Calculated properties

Q: What does transition-state theory on r2SCAN+rVV10 give for the etch step (*N)2(*NH)SiF + HF(g) + H2O(g) → (*N)(*NH)SiF2 + *NH + H2O(g) (HF breaking the Si-N back bond (to *N), with H2O as the proton's relay) on a-Si$_3$N$_4$ with 4.3 NH$_2$/nm² and 4.3 NH/nm² (attack on the 1.78 Å bond of the Si with pre-reaction bonds to F (1.61 Å) and N (1.70, 1.78, 1.82 Å), in a cell of 1.16 nm²) (remark: this method missed its lab check on barriers; a lower path may exist; its edge-sharing tetrahedra may be unusually reactive; one patch of a glass that a learned potential made; one site of one small amorphous model; the surface is metastable, as it has a lower form)?
A: The log10 k (k in s⁻¹, reaction from the adsorbed state, 25 °C) is -16.2, the log10 k (k in s⁻¹, reaction from the adsorbed state, 250 °C) is -3.9 and the log10 k (k in s⁻¹, reaction from the adsorbed state, 600 °C) is 2.6.

Task: estimate the transition-state theory on HSE06-D3(BJ)//r2SCAN+rVV10 with a ωB97M-V cluster correction result for the reaction O-SiH2Me* + H2O → O-SiHMe(OH)* + H2 (co-reactant's ligand exchange; following O-H* + SiH3Me → O-SiH2Me* + H2; the grafted Si is bonded to one O of the surface) on (101)-oriented alpha-cristobalite SiO$_2$ with a silanol number of 4.9 OH/nm2 (all single silanols) (calculated in a cell of 1.63 square nanometers) (remark: r2SCAN+rVV10 missed its lab check on barriers).
Answer: base-10 logarithm of the forward reaction rate constant (s⁻¹) from the adsorbed complex at 300 °C -2.1 and base-10 logarithm of the forward reaction rate constant (s⁻¹) from the adsorbed complex at 400 °C -0.4

Task: estimate the transition-state theory on HSE06-D3(BJ)//r2SCAN+rVV10 result for the reaction AsH2* → AsH* + H* (decomposition of an adsorbed fragment; the group's H moves to a surface Ge atom that is bonded to its site, and its As atom bonds to a surface Ge atom that is bonded to its site) at neighbouring atoms of two dimers in one row (Ge-AsH2 and Ge-H) on otherwise clean Ge(001)-2×1 (2.56 nm² cell) (remark: r2SCAN+rVV10 missed its lab check on barriers).
Answer: log10 k (k in s⁻¹) at 300 °C 7.3, log10 k (k in s⁻¹) at 400 °C 8.0 and log10 k (k in s⁻¹) at 500 °C 8.6

Q: What does transition-state theory on rev-vdW-DF2//r2SCAN+rVV10 give for the reaction H* + H* → H2(g) (recombinative desorption) at neighbouring atoms of two dimers in one row (Ge-H and Ge-H) on otherwise clean Ge(001)-2×1 with one Ga atom at the other end of the first atom's dimer (cell cross-section 2.56 nm² parallel to the surface) (remark: r2SCAN+rVV10 missed its lab check on barriers)?
A: The log10 k (k in s⁻¹) at 300 °C is 2.6, the log10 k (k in s⁻¹) at 400 °C is 4.2 and the log10 k (k in s⁻¹) at 500 °C is 5.4.

Q: What does transition-state theory on ωB97M-V//r2SCAN+rVV10 give for the reaction O-H* + GaMe3 → O-GaMe2* + CH4 (first ligand exchange) on monoclinic HfO$_2$($\bar{1}$11), hydroxylated with 2.3 nm⁻² terminal OH, 2.3 nm⁻² bridging OH and 2.3 nm⁻² H$_2$O (cell cross-section 1.31 nm² parallel to the surface) (remark: r2SCAN+rVV10 missed its lab check on barriers; other bonds change too)?
A: The log10 of the surface reaction rate constant in s⁻¹, starting from the adsorbed state, at 100 °C is 3.1, the log10 of the surface reaction rate constant in s⁻¹, starting from the adsorbed state, at 200 °C is 5.3, the log10 of the surface reaction rate constant in s⁻¹, starting from the adsorbed state, at 300 °C is 6.7 and the log10 of the surface reaction rate constant in s⁻¹, starting from the adsorbed state, at 400 °C is 7.7.

Task: estimate the transition-state theory on RPBE//r2SCAN+rVV10 result for the reaction Br* + H* → HBr(g) (recombinative desorption) at neighbouring atoms of two dimers in one row (Ge-Br and Sn-H) on H/Ge(001)-(2×1), H-covered everywhere but the reaction site (cell cross-section 2.56 nm² parallel to the surface) (remark: r2SCAN+rVV10 missed its lab check on barriers; the saddle may be that of another motion).
Answer: log10 k (k in s⁻¹) at 300 °C 1.8, log10 k (k in s⁻¹) at 400 °C 3.6 and log10 k (k in s⁻¹) at 500 °C 5.0

Q: What does transition-state theory on r2SCAN+rVV10 give for the reaction SiH2Cl* → SiHCl* + H* (decomposition of an adsorbed fragment; the group's H moves to a surface Si atom that is three or more bonds from its site, and its Si atom bonds to a surface Si atom that is two bonds from its site) at the two atoms of one dimer (Ge-SiH2Cl and Ge-Cl) on clean Si(001)-(2×1) apart from the reaction site (cell cross-section 2.36 nm² parallel to the surface) (remark: this method missed its lab check on barriers; a lower path may exist; may be too high, as neighbouring dimers tilt alike at a saddle; other bonds change too; the reference surface relaxed to a lower form)?
A: The log10 k (k in s⁻¹) at 400 °C is 1.8, the log10 k (k in s⁻¹) at 600 °C is 4.2, the log10 k (k in s⁻¹) at 800 °C is 5.8 and the log10 k (k in s⁻¹) at 1000 °C is 6.8.

Task: estimate the transition-state theory on r2SCAN+rVV10 result for the reaction O-H* + TiBr4 → O-TiBr3* + HBr (first ligand exchange) on hydroxylated anatase TiO$_2$(001) (4.7 terminal OH nm⁻²) (cell cross-section 1.28 nm² parallel to the surface) (remark: this method missed its lab check on barriers; a lower path may exist; other bonds change too).
Answer: log10 of the surface reaction rate constant in s⁻¹, starting from the adsorbed state, at 100 °C 3.2, log10 of the surface reaction rate constant in s⁻¹, starting from the adsorbed state, at 200 °C 5.2, log10 of the surface reaction rate constant in s⁻¹, starting from the adsorbed state, at 300 °C 6.6 and log10 of the surface reaction rate constant in s⁻¹, starting from the adsorbed state, at 400 °C 7.5

Q: What does transition-state theory on RPBE//r2SCAN+rVV10 give for the reaction O-InEt2* + H2O → O-InEt(OH)* + C2H6 (co-reactant's ligand exchange; following O-H* + InEt3 → O-InEt2* + C2H6; the grafted In is bonded to two O of the surface) on a-InGaZnO$_4$ (6.9 OH/nm²) (calculated in a cell of 1.16 square nanometers) (remark: r2SCAN+rVV10 missed its lab check on barriers; one patch of a glass that a learned potential made; other bonds change too; the barrier may be largely the molecule's release from another site)?
A: The base-10 logarithm of the forward reaction rate constant (s⁻¹) from the adsorbed complex at 300 °C is 0.6 and the base-10 logarithm of the forward reaction rate constant (s⁻¹) from the adsorbed complex at 400 °C is 2.3.

Task: estimate the transition-state theory on r2SCAN+rVV10 result for the etch step (*C)2Si(OH)2 + H2O(g) + H2O(g) → (*C)Si(OH)3 + *CH + H2O(g) (H2O breaking the Si-C back bond, with a second H2O as the proton's relay; once the site has reacted with 1 H2O) on 4H-SiC(0001) slab whose top-layer Si atoms are each capped with a single H (computational cell spanning 0.98 nm² in the surface plane) (remark: this method missed its lab check on barriers; a higher saddle may lie on the way; on the hexagonally stacked one of this polytype's two terraces).
Answer: log10 k (k in s⁻¹, reaction from the adsorbed state, 25 °C) -34.8, log10 k (k in s⁻¹, reaction from the adsorbed state, 250 °C) -15.4 and log10 k (k in s⁻¹, reaction from the adsorbed state, 600 °C) -5.2

Task: estimate the transition-state theory on HSE06-D3(BJ)//r2SCAN+rVV10 with a CCSD(T) cluster correction result for the etch step (*Si)3Si(OH) + HF(g) + H2O(g) → (*Si)2SiF(OH) + *SiH + H2O(g) (HF breaking the Si-Si back bond, with H2O as the proton's relay) on OH-passivated Si(111) with one OH per outermost Si atom (computational cell spanning 1.15 nm² in the surface plane) (remark: r2SCAN+rVV10 missed its lab check on barriers; a higher saddle may lie on the way).
Answer: log10 k (k in s⁻¹, reaction from the adsorbed state, 25 °C) -23.7, log10 k (k in s⁻¹, reaction from the adsorbed state, 250 °C) -8.0 and log10 k (k in s⁻¹, reaction from the adsorbed state, 600 °C) 0.4

Task: estimate the transition-state theory on ωB97M-V//r2SCAN+rVV10 result for the reaction S-H* + ZnEt2 → S-ZnEt* + C2H6 (first ligand exchange) on zinc-blende ZnS(110) with 1 ML H$_2$S relative to surface Zn, 1/3 ML of it dissociated into SH and H (cell cross-section 1.22 nm² parallel to the surface) (remark: r2SCAN+rVV10 missed its lab check on barriers; the reference surface relaxed to a lower form).
Answer: log10 of the surface reaction rate constant in s⁻¹, starting from the adsorbed state, at 100 °C 6.6, log10 of the surface reaction rate constant in s⁻¹, starting from the adsorbed state, at 200 °C 7.8, log10 of the surface reaction rate constant in s⁻¹, starting from the adsorbed state, at 300 °C 8.5 and log10 of the surface reaction rate constant in s⁻¹, starting from the adsorbed state, at 400 °C 9.1

Q: What does transition-state theory on r2SCAN+rVV10 give for the reaction O-H* + InMe3 → O-InMe2* + CH4 (first ligand exchange) on a-Al$_2$O$_3$ with 7.2 OH/nm² (cell cross-section 1.11 nm² parallel to the surface) (remark: this method missed its lab check on barriers; one patch of a glass that a learned potential made)?
A: The log10 of the surface reaction rate constant in s⁻¹, starting from the adsorbed state, at 100 °C is 7.2, the log10 of the surface reaction rate constant in s⁻¹, starting from the adsorbed state, at 200 °C is 8.4, the log10 of the surface reaction rate constant in s⁻¹, starting from the adsorbed state, at 300 °C is 9.2 and the log10 of the surface reaction rate constant in s⁻¹, starting from the adsorbed state, at 400 °C is 9.7.

Q: What does transition-state theory on HSE06-D3(BJ)//r2SCAN+rVV10 give for the reaction H2O → OH* + H* (dissociative adsorption) on bare wurtzite ZnO(10-10) (1.34 nm² cell) (remark: r2SCAN+rVV10 missed its lab check on barriers; a higher saddle may lie on the way; a lower path may exist)?
A: The base-10 logarithm of the forward reaction rate constant (s⁻¹) from the adsorbed complex at 100 °C is 6.9, the base-10 logarithm of the forward reaction rate constant (s⁻¹) from the adsorbed complex at 200 °C is 8.3, the base-10 logarithm of the forward reaction rate constant (s⁻¹) from the adsorbed complex at 300 °C is 9.2 and the base-10 logarithm of the forward reaction rate constant (s⁻¹) from the adsorbed complex at 400 °C is 9.8.

Task: estimate the transition-state theory on HSE06-D3(BJ)//r2SCAN+rVV10 result for the reaction Al(CH3)2* → AlCH3* + CH3* (decomposition of an adsorbed fragment; the group's CH3 moves to a surface In atom that is bonded to its site, and its Al atom bonds to a surface As atom that is two bonds from its site) at two bonded surface atoms (In-CH3 and As-Al(CH3)2) on otherwise adsorbate-free InAs(110) surface (cell cross-section 1.57 nm² parallel to the surface) (remark: r2SCAN+rVV10 missed its lab check on barriers; the surface rearranged as it relaxed).
Answer: common logarithm of the rate constant in s⁻¹ for going from the path's initial state over the barrier at 400 °C 6.1, common logarithm of the rate constant in s⁻¹ for going from the path's initial state over the barrier at 550 °C 7.3 and common logarithm of the rate constant in s⁻¹ for going from the path's initial state over the barrier at 700 °C 8.1